Simulation summary

* Zn15FeHf16O48 (space group P1): r2SCAN E_form -2.9 eV per atom
* (130) Nb3GaC surface (space group Cmcm): the study of adsorption in HSE06+D4 (starting from r²SCAN's structures) hydrogen adsorption energy E_ads at the HSE06-D4 level -1.58 eV, chlorine adsorption energy E_ads at the HSE06-D4 level -2.87 eV, HSE06-D4 adsorption energy of H relative to that of Cl 1.29 eV
* ZrAl2Ge (space group I4/mmm): r2SCAN rigidity modulus 72 GPa, modulus of elasticity in tension 178 GPa
* NbPt6Cd (space group P4/mmm): r2SCAN D_calc 18.05 g/cm^3, energy relative to competing phases -57 meV atom⁻¹, E_coh 5.76 eV per atom, Fermi-level density of states 0.50 per eV per atom